Crystal	Case	Method	Remark	Overlayer-induced change in work function ΔW [eV]
clean Cu(111)	ordered monolayer of the alcohol C18H38O (R-OH → RO* + ½ H2, R = octadecyl), 4.55 molecules per nm², 1 per cell	BEEF-vdW on rev-vdW-DF2 geometries	this kind of calculation missed its lab check; such changes were mostly too negative	-1.50
bare Mo(110)	ordered monolayer of the thiol C2H6S (R-SH → RS* + ½ H2, R = ethyl), 4.77 molecules per nm², 1 per cell	optB88-vdW on rev-vdW-DF2 geometries	this kind of calculation missed its lab check; such changes were mostly too negative; noisy by about 0.05 eV	-2.04